First-principles data

RPBE ΔSCF on r2SCAN+rVV10 geometries run on bare Pt(111), surface Pt atom (bonded to 9 Pt, and to Cl of the adsorbate; level with the adsorbate-free surface's top heavy atom; one of 6 alike) beside the adsorbed product of the step MoO2Cl* → MoO2* + Cl* (earlier: MoO2Cl2 dissociates at its bond to Cl), coverage 0.94 per nm² (remark: its lab check passed, but had no case like this; the program warned about the relaxation's electronic state; the product may have lower forms) finished: Fermi-referenced Pt 4f7/2 XPS binding energy calibrated to a single measured peak = 70.98 eV, Pt 4f7/2 BE shift from the substrate signal = -0.08 eV
r2SCAN ΔSCF on r2SCAN+rVV10 geometries run on clean (001) face of TiSi2 in the C54 structure, Pt atom (bonded to 4 C, and to 2 Si of the surface) of intact adsorbed Pt(MeCp)Me3, θ = 0.64 nm⁻² (remark: its lab check passed, but had no case like this; the thin slab distorts; the surface is metastable, as it has a lower form; partly dissociated, with a bond stretched by over 18%; its calibration, in a metal, may not carry over; at best metastable, as a reacted form is lower; less sure for a transition metal in a compound) finished: Fermi-referenced Pt 4f7/2 XPS binding energy calibrated to a single measured peak = 73.17 eV
r2SCAN ΔSCF on r2SCAN+rVV10 geometries run on bare amorphous InGaZnO4, Pt atom (bonded to 8 C) of intact adsorbed Pt(MeCp)Me3, coverage 0.86 per nm² (remark: its lab check passed, but had no case like this; one small patch, and a learned potential made the glass; its calibration, in a metal, may not carry over; less sure for a transition metal in a compound) finished: Pt 4f7/2 core-level binding energy (CLBE, from the surface's pre-adsorption vacuum level, aligned to one measured peak) = 79.70 eV
RPBE ΔSCF on r2SCAN+rVV10 geometries run on adsorbate-free Ru (0001) facet, Pt atom (bonded to 6 C, and to Ru of the surface) of intact adsorbed Pt(MeCp)Me3, θ = 0.99 nm⁻² (remark: its lab check passed, but had no case like this; partly dissociated, with a bond stretched by over 18%; its calibration, in a metal, may not carry over; at best metastable, as a reacted form is lower; less sure for a transition metal in a compound) finished: Fermi-referenced Pt 4f7/2 XPS binding energy calibrated to a single measured peak = 72.87 eV
PBEsol ΔSCF on r2SCAN+rVV10 geometries run on bare Co(0001), Pt atom (in C7H10Pt; bonded to 3 C, and to 3 Co of the surface) of reacted Pt(MeCp)Me3 (split into C7H10Pt (on Co) and 2 × CH3 (on Co)), coverage 1.19 per nm² (remark: its lab check passed, but had no case like this; its calibration, in a metal, may not carry over; other products may be lower; less sure for a transition metal in a compound) finished: Fermi-referenced Pt 4f7/2 XPS binding energy calibrated to a single measured peak = 71.29 eV
PBEsol ΔSCF on r2SCAN+rVV10 geometries run on Ir(111), with a quarter layer of O in fcc hollows (2×2), Pt atom (bonded to 8 C) of intact adsorbed Pt(MeCp)Me3, coverage 0.98 per nm² (remark: its lab check passed, but had no case like this; its calibration, in a metal, may not carry over; less sure for a transition metal in a compound) finished: Fermi-referenced Pt 4f7/2 XPS binding energy calibrated to a single measured peak = 73.07 eV
PBEsol ΔSCF on r2SCAN+rVV10 geometries run on bare NiSi(010), in the setting Pnma, whose b is the shortest axis, Pt atom (bonded to 4 C, and to Si of the surface) of intact adsorbed Pt(MeCp)Me3, coverage 0.89 per nm² (remark: its lab check passed, but had no case like this; the thin slab distorts; the surface is metastable, as it has a lower form; partly dissociated, with a bond stretched by over 18%; its calibration, in a metal, may not carry over; at best metastable, as a reacted form is lower; less sure for a transition metal in a compound) finished: Fermi-referenced Pt 4f7/2 XPS binding energy calibrated to a single measured peak = 72.71 eV